cubic MoW3O12 in Im-3m, cubic; PBE (remark: doubtful: the cell and its end members may not have kept one structure); excess enthalpy over a mechanical mixture of Pm-3m WO3 and Pm-3m MoO3 1.186 meV atom⁻¹